| compound | space group | method | result |
|---|---|---|---|
| Fe4GeAs3 | Pm | r²SCAN | minimum Fe–As interatomic distance 2.33 Å; minimum Fe–Ge interatomic distance 2.38 Å |
| intermetallic Sc3Ag2Al7 | R-3m | r²SCAN | elastic constant C11 187 GPa; elastic constant C12 45.3 GPa; elastic constant C13 55.6 GPa; elastic constant C33 197 GPa; elastic constant C44 58.5 GPa; elastic constant C14 -2.9 GPa |
| intermetallic LaAuZn4 | Cmcm | r²SCAN | La 5d PDOS at EF (states/eV/La atom) 1.32; La 4f PDOS at EF (states/eV/La atom) 0.14; Au 5d PDOS at EF (states/eV/Au atom) 0.058; Zn 3d PDOS at EF (states/eV/Zn atom) 0.008 |
| Pd4Pt4Cu | I4/mmm | r²SCAN | unscreened free-carrier plasma energy ħω_p 5.56 eV; minimum unscreened plasma energy over polarizations 5.50 eV; localized surface plasmon resonance quality factor −ε1/ε2 at 633 nm 0.86; solar absorptivity of the opaque material 24 %; daylight transmission at 10 nm thickness 20 %; width of the photon-energy range with hyperbolic dispersion 0.00 eV |
| lead magnesium cobalt fluoride (PbMgCo2F8) | P2/m | r2SCAN+U | E_hull 80 meV/atom; D_calc 5.23 g/cm^3; SOC-corrected formation energy -2.677 eV per atom |
| 6H-perovskite Ba3FeIr2O9 | - | r2SCAN+U | elastic constant C11 230 GPa; elastic constant C12 90.2 GPa; elastic constant C13 88.2 GPa; elastic constant C33 247 GPa; elastic constant C44 43.3 GPa |
| CsCo2SbBr8 | R-3 | r2SCAN+U+rVV10 | cesium electric field gradient (Vzz) 3.71 ×10²¹ V/m²; EFG asymmetry (Cs) 0.00; Cs quadrupolar coupling magnitude 0.308 MHz; maximum cesium nuclear quadrupole resonance (NQR) frequency 0.066 MHz; cobalt electric field gradient (Vzz) 0.96 ×10²¹ V/m²; EFG asymmetry (Co) 0.00 |
| Rh6Ir2Zn | C2/m | r²SCAN | reflectance at 450 nm 73 %; reflectance at 550 nm 77 %; reflectance at 633 nm 79 %; reflectance at 650 nm 79 % |